Calculated properties

crystal; space group; case; theory; remark; result
cubic scandium oxide; -; H–H complex (H_{i}–H_{i}), defect charge 0, C1 point symmetry; r²SCAN; the structure may be metastable in r2SCAN; "length of the defect's H-H bond 0.740 Å; net spin magnetic moment 0 Bohr magnetons"
zinc-blende cadmium telluride; F-43m; H–H complex (H_{i}–H_{i}), charge state 0, D_2d symmetry; PBEsol at r²SCAN's lattice; -; bond length r(H–H) in the defect center (64-site supercell, one k point) 0.772 Å